When Cs2As2P (No. 69) is calculated with r²SCAN (remark: doubtful: the cell and its end members may not have kept one structure), the mixing enthalpy with respect to Fmmm Cs2As3 and Fmmm Cs2P3 is 21.09 meV atom⁻¹.

When Cs4AsP5 (No. 8) is calculated with PET-OMat-S (machine-learned potential) (remark: doubtful: the cell and its end members may not have kept one structure), the mixing enthalpy with respect to Fmmm Cs2As3 and Fmmm Cs2P3 is 8.639 meV atom⁻¹.